Computed values

Formula	Space group	System	Method	Remark	Result
diamond cubic silicon	-	selenium–selenium defect pair (Se_Si–Se_Si), charge +1, spin 1/2, about D3d symmetry, nucleus: Si with 4 Si at 2.35 to 2.37 Å, 3.74 Å from the atom with the most spin, mean of 12 alike	DD-PBE0 on HSE06 geometries	probably depends on the cell's size; sensitive to the k-mesh; the isotropic part lacks core polarization	²⁹Si isotropic hf coupling (A_xx + A_yy + A_zz)/3 -11.5 MHz; ²⁹Si anisotropic HFCC A_aniso (A∥ = A_iso + 2A_aniso) -0.48 MHz
cleavage of the Si–Ge bond by aqueous HF2⁻ in the Si(GeH3)(OH)2-GeH3 cluster model of SiGe	-	extra explicit waters: 4, etchant: 1 M, mechanism: associative	ωB97M-V/SMD//B3LYP-D4	this method missed its lab check; the change with temperature is unreliable; ωB97M-V's barriers for Ge and SiGe are far above those from measured etch rates	largest free energy barrier at 80 °C measured from the reactants or any preceding minimum 54.4 kJ mol⁻¹; log10 of the pseudo-first-order Eyring rate constant per bond in s⁻¹ at 80 °C and 1 mol/L etchant 4.8
interstitial H in non-crystalline SnO2	-	mean over 14 sites with 2 Sn around the hydroxyl's O	hybrid DFT (HSE06)	a learned potential made the glass; not checked against measurements	minimum one-hop energy barrier, proton to another O atom, q = +1 0.59 eV
amorphous oxide with a metal composition of In:Ga:Zn = 2:1:2	-	17 O atoms (those within 4 Å of the defect) at an O vacancy with one H 2.9 Å away (charge -1; as H on metal; the missing O was bonded to 2 Ga and 1 Zn; the metals nearest to the vacant site are In at 2.1 Å, In at 2.1 Å, Zn at 2.2 Å, Zn at 3.3 Å and Ga at 3.4 Å)	DFT (r2SCAN)	not checked against measurements; a learned potential made the glass; it may ionize in a larger cell; metals trap two of the electrons, and in HSE06 such forms are almost never as stable as charge +1; includes a lasting rearrangement of the glass; without the cell's charged background, about 0.2 eV higher per unit of positive charge	mean initial-state O 1s core-level shift (CLS) in binding energy vs. the same atoms without the defect 0.08 eV
amorphous Ga-Zn oxide (Ga:Zn = 1:1)	-	O atom (bonded to 1 Ga and 3 Zn; to 1 Ga and 2 Zn without the defect; 3.25 Å from the defect) at an O vacancy with one H 2.2 Å away (charge -1; as H on metal; the missing O was bonded to 2 Ga and 2 Zn; the metals nearest to the vacant site are Ga at 1.4 Å, Ga at 1.6 Å, Zn at 2.1 Å, Zn at 2.6 Å and Zn at 2.7 Å)	DFT (r2SCAN)	such values missed their lab check; a learned potential made the glass; metals trap two of the electrons	¹⁷O quadrupolar coupling constant C_Q 3.08 MHz; asymmetry parameter of the nuclear quadrupole interaction 0.51
wurtzite aluminum nitride	-	substitutional technetium on the aluminum site (Tc_Al), charge -1, spin 5/2, about C3v symmetry, nucleus: Al with 4 N at 1.84 to 1.90 Å, 3.15 Å from the atom with the most spin, mean of 3 alike	hybrid DFT (HSE06)	the isotropic part lacks core polarization	²⁷Al isotropic hyperfine coupling constant 3.77 MHz; ²⁷Al anisotropic hyperfine constant b (A∥ = a + 2b) 0.55 MHz
amorphous In-Ga oxide (In:Ga = 1:5)	-	O atom (neighbours Ga at 1.82 Å (which has 4 O), Ga at 1.89 Å (5 O), Ga at 1.97 Å (6 O)), defect-free, quenched sample 7, 1 eV broadening, energy scale calibrated to ZnO's measured peak	LAK with a full core hole on r2SCAN geometries	not checked against measurements; a learned potential made the glass	σ_peak (O K-edge absorption, 1st of 4 peaks) 0.87 Mb; O K-edge absorption cross section at the 2nd of 4 peaks 0.85 Mb; maximum cross-section of the 3rd of 4 peaks in the O K-edge absorption spectrum 0.79 Mb; O K-edge XAS intensity at the top of peak 4 of 4 (as a cross section) 0.40 Mb
[AsO(C2H3O2)(OH)]⁻ in aqueous solution	-	trigonal pyramidal, singlet, ligand bound by 1 carboxyl O; ligand, in any protonation state: acetate	ωB97M-V/SMD//B3LYP-D4 with no outer waters	-	IAO charge on As 1.27 e; summed intrinsic-atomic-orbital charge over the acetate ligand -0.64 e; IAO charge q(O) of the oxo group -1.12 e; partial charge on the hydroxide ligand from intrinsic atomic orbital analysis -0.50 e; IAO charge on the most positive H 0.382 e
MgO2Zn	Pmc21	substitutional potassium on the magnesium site (K_Mg), ordered phase of the alloy	hybrid DFT (HSE06)	a further charge may be stable; not checked against measurements	highest stable defect charge state 1 e; lower limit of the stable charge states -1 e
baddeleyite (zirconium dioxide)	-	calcium–fluorine defect pair (Ca_Zr–F_i), charge -3, atom: F with 2 Zr at 2.23 to 2.24 Å, 7 O at 2.38 to 2.75 Å and 1 Ca at 2.47 Å, part of the defect	DFT (r2SCAN)	-	F Bader charge q (ground state) -0.81 e
HCOO adsorbed on Ir(111) precovered with 3.9 CO per nm²	-	1.03 nm² cell	rev-vdW-DF2	-	net Bader charge of the adsorbate -0.48 e; work function shift upon adsorption -0.35 eV; ω_max of the adsorbate (harmonic) 2972 1/cm
zinc-blende GaAs	F-43m	Ir on Ga's site, charge 0, spin 1, about Cs symmetry, nucleus: As with 1 Ir at 2.40 Å and 3 Ga at 2.45 to 2.49 Å, 2.4 Å from the atom with the most spin, mean of 2 alike	PBEsol on HSE06 geometries	the ground state is unsure; the isotropic part lacks core polarization; in a test radical the isotropic part was over 25% off the all-electron value	⁷⁵As isotropic hyperfine coupling constant a_iso 48.7 MHz; b(⁷⁵As) (anisotropic hf term, A∥ = a + 2b) 14.9 MHz
gaseous NbF5(CO)	-	name: carbonylpentafluoroniobium	binary-encounter-Bethe (BEB) theory on G0W0 levels//ωB97X-D3(BJ)	not checked against measurements	peak electron-impact TICS 12.3 Å²; electron energy at the ionization cross section maximum 114 eV
CH3C(CH2)NH2 adsorbed on the (010) surface of NiSi with mixed Ni/Si termination (lattice parameters b < a < c)	-	-	detailed balance with unit sticking on optB88-vdW//rev-vdW-DF2	the same calculation in rev-vdW-DF2 missed its lab check on binding energies	log10 of the thermal desorption rate constant k_des in s⁻¹ at 200 °C -5.2; log10 of the thermal desorption rate constant k_des in s⁻¹ at 300 °C -0.9; log10 of the thermal desorption rate constant k_des in s⁻¹ at 400 °C 2.0
In at the Σ11 (113)[1-10] symmetric tilt grain boundary in bcc Mo	-	one solute per 0.99 nm² of boundary area	DFT (PBEsol)	the same calculation in r2SCAN missed its lab check	ΔE_seg for the most stable segregation site, bulk Mo substitutional reference (negative = attractive) -1.48 eV
α-cristobalite SiO2(101) with 4.9 OCH3 per nm²	-	C atom (in CH3AlCl; bonded to 3 H and Al) of reacted AlMe2Cl (split into CH3AlCl (on O) and C2H6 (with CH3 from the slab, with no bond to the surface)), coverage 0.61 per nm²	r2SCAN ΔSCF on r2SCAN+rVV10 geometries	its lab check passed, but had no case like this; other products may be lower	C 1s BE (vs. E_vac of the adsorbate-free surface, one-point calibration to experiment) 287.98 eV
c-boron nitride	-	magnesium–silicon defect pair (Mg_B–Si_B), charge +1, spin 1/2, about Cs symmetry, nucleus: B with 4 N at 1.55 to 1.57 Å, 2.7 Å from the atom with the most spin	PBEsol on HSE06 geometries	-	isotropic ¹¹B hyperfine coupling constant -2.64 MHz; A_dip(¹¹B) (A∥ = A_iso + 2A_dip) 0.44 MHz; boron-11 quadrupole coupling constant (QCC) -0.14 MHz; spin-up minus spin-down electron count in the atom's Voronoi cell -0.001 electrons
an extra Sn atom in hydrogenated amorphous carbon (a-C:H) with 36% H	-	charge 0, mean over cells' lowest sites	HSE06 on r2SCAN geometries	not checked against measurements; the glass is a bond-switching model	insertion energy relative to an isolated Sn atom -1.46 eV
reaction AlCpI2* → AlCpI* + I* on Al/Co-terminated CoAl(110)	-	-	harmonic transition-state theory on r2SCAN+rVV10//rev-vdW-DF2	the same calculation in rev-vdW-DF2 missed its lab check on barriers; a bond is so stretched that an adsorbate may be little more than its pieces; an adsorbate's ring lies on the surface, and has nearly left its metal; close to its periodic image, so may depend on the cell's size; the slab's lower magnetic state isn't used	log10 of the forward rate constant in s⁻¹ at 200 °C 6.6; log10 of the forward rate constant in s⁻¹ at 300 °C 7.6; log10 of the forward rate constant in s⁻¹ at 400 °C 8.3
hexagonal lanthana	P-3m1	silicon–vacancy defect pair (Si_La–V_La), charge -2, C1 but nearly Cs symmetry, local vibrational mode: the 4th highest of 5	DFT (r2SCAN)	its lab check passed, but had no case like this	harmonic wavenumber 772 1/cm; harmonic frequency with the defect's ²⁸Si replaced by ³⁰Si 767 1/cm
reaction Ni(CH3C(CH2)CH3)Cl* → NiCl* + CH3C(CH2)CH3* on Al-terminated NiAl(100)	-	-	r2SCAN+rVV10//rev-vdW-DF2	this method puts whole depositions too far uphill; a bond is so stretched that an adsorbate may be little more than its pieces	energy change of the surface reaction, each species adsorbed on its own -0.11 eV
zinc blende silicon carbide	-	nitrogen in an interstitial position (N_i), μ_tot(q = +1) = 0 μB, μ_tot(q = 0) = 1 μB	DFT (r2SCAN)	the spin is unsure; a lower electronic state was found; such values missed their lab check	E(q = +1, R_eq of q = 0) − E(q = +1, R_eq of q = +1) 0.37 eV; dimensionless Huang–Rhys coupling constant S for the defect relaxing in charge state +1 from its charge 0 geometry 5.2; effective phonon frequency ħΩ for charge state +1 in the +1/0 configuration coordinate diagram 63 meV; E(q = 0, R_eq of q = +1) − E(q = 0, R_eq of q = 0) 0.43 eV; dimensionless Huang–Rhys coupling constant S for the defect relaxing in charge state 0 from its charge +1 geometry 5.8; effective phonon frequency ħΩ for charge state 0 in the +1/0 configuration coordinate diagram 69 meV
substrate-free ZrO2 film 6 cation layers thick, cut parallel to the (001) plane of the monoclinic P21/c crystal	-	2×1 lateral cell (54 Å²), no adsorbates, 1 substitutional La at Zr sites and 1 H_i, dopants in cation layer 1 from the surface	r2SCAN+rVV10	not checked against measurements; the k-mesh can miss a band edge	dopant-side surface ionization potential 7.03 eV; ionization energy (IE) on the side opposite the dopants 8.09 eV; electron affinity (EA) at the face closest to the dopants 2.76 eV; EA (far face) 3.82 eV; theoretical band-gap energy (counting any surface states) 4.27 eV
gallium zinc oxide (amorphous, 2 Ga per 1 Zn)	-	O atom (bonded to 1 Ga and 3 Zn; 2.68 Å from the defect) at an O vacancy holding two H (charge 0; as two H on metals; the missing O was bonded to 2 Ga and 2 Zn; nearest metals Zn at 1.7 Å, Ga at 2.0 Å, Ga at 2.2 Å, Zn at 2.4 Å and Zn at 3.5 Å)	DFT (r2SCAN)	not checked against measurements; a learned potential made the glass; with the core hole its sign may differ	initial-state O 1s binding energy relative to the average for oxygen in the defect-free film 0.11 eV; initial-state O 1s core-level binding energy shift relative to the same atom in the defect-free structure 0.13 eV